A complex of a vacancy on the O sublattice and a Mg-for-Hf substitution in monoclinic HfO2 in P21/c, #14 (on O bonded to 3 Hf at 2.08 Å on average, magnetization 0 μB per cell at charge 0 and 1 μB per cell at charge -1, not the lowest-energy form at charge 0) was studied in HISS (remark: the host also self-traps holes; such values missed their lab check), where its Eem^vert (h⁺ capture, initial q = -1) equals 3.74 eV and its E_opt (vertical), hole photoionization to the valence band from charge 0 equals 6.29 eV.